Calculated properties

DFT-r2SCAN gives Na2HPO3 [P21/c] a static dielectric constant of 5.